Al substituting for Si at the (011) twin boundary in MnP-type NiSi, one solute atom per 0.66 nm² | r²SCAN (remark: not checked against measurements) | solute binding energy at the most stable site relative to a substitutional site in bulk NiSi, negative if bound 0.07 eV